Sc4Ir2Si [R-3m], 193Ir Mössbauer spectrum; r²SCAN; isomer shift against Ir metal (Ir): 2.29 mm/s